crystal & symmetry & method & mean distance from Rh to its 12 nearest neighbours [Å] & mean distance from Pt to its 12 nearest neighbours [Å] \\
\hline
PtRhCu$_{10}$ & C2/m, No. 12 & r²SCAN & 2.585 & 2.594 \\